At the r²SCAN+rVV10 level, Ba2DyPaS6 [P21/c] shows an electron density of states mass of 21 m_e, an effective density of conduction states at 300 K of 2.4e+21 per cm³, a distance to the next conduction band of 0.00 eV, a hole mass of 3.8 m_e, a hole density of states mass of 9.7 m_e and an effective density of valence states at 300 K of 7.5e+20 per cm³.
According to r²SCAN, PtRb2H6 [#225] has an electron density of states mass of 1.4 m_e, an effective density of conduction states at 300 K of 4.3e+19 per cm³, a distance to the next conduction band of 2.40 eV, a hole mass of 9.1 m_e, a hole density of states mass of 25 m_e and an effective density of valence states at 300 K of 3.1e+21 per cm³.
At the r²SCAN level, Zn2P4O12·8H2O [#2] shows an electron density of states mass of 0.51 m_e, an effective density of conduction states at 300 K of 9e+18 per cm³, a distance to the next conduction band of 2.25 eV, a hole mass of 11 m_e, a hole density of states mass of 9.6 m_e and an effective density of valence states at 300 K of 7.4e+20 per cm³.
According to r²SCAN, Y6Ca13F43 [#146] has an electron density of states mass of 1.0 m_e, an effective density of conduction states at 300 K of 2.6e+19 per cm³, a distance to the next conduction band of its spin of 0.85 eV, a distance to the conduction bottom of the other spin of 0.78 eV, a hole mass of 29 m_e and a hole density of states mass of 6.9 m_e.